First-principles data

With r2SCAN on HSE06 geometries, we obtain for the Fe-Mg pair (Fe_Ga–Mg_Ga) in wurtzite gallium(III) nitride (space group P6₃mc, no. 186) (charge -1, spin 5/2, about Cs symmetry, nucleus: Ga with 4 N at 1.94 to 1.95 Å, 3.18 Å from the atom with the most spin) a quadrupole coupling eQVzz/h of ⁶⁹Ga of -1.29 MHz and a net spin on the atom (in its Voronoi cell) of 0.009 electrons.
With r2SCAN on HSE06 geometries, we obtain for the In-vacancy pair (In_Ga–V_O) in beta-gallia (charge +1, spin 1/2, on the Ga site with 4 O at a mean 1.84 Å and the O site with 3 Ga at a mean 1.91 Å, about Cs symmetry, nucleus: Ga with 6 O at 1.92 to 2.08 Å, 3.53 Å from the atom with the most spin, mean of 2 alike) (remark: this charge is never the stable one) a quadrupole coupling eQVzz/h of ⁶⁹Ga of 12.0 MHz and a net spin on the atom (in its Voronoi cell) of 0.003 electrons.